Crystal  Space group  Functional  Polycrystalline shear wave velocity [km/s]  θ_D^el [K]
Mg4SiGeO8  P3m1  SevenNet-0+D3(BJ) (machine-learned potential)  4.202  630.2